1. Si3N4, recoiling Si atom, β-Si3N4 structure, bonded to 4 N, 182-atom cell at 0 K, kicked about 3° off [-1010], 55° from pointing at a bonded neighbour, on a line that passes 0.9 Å from the N atom 3.2 Å ahead, one trajectory after a recoil of 74 eV: r2SCAN molecular dynamics PE at 413.92 fs, referenced to the perfect lattice 26.82 eV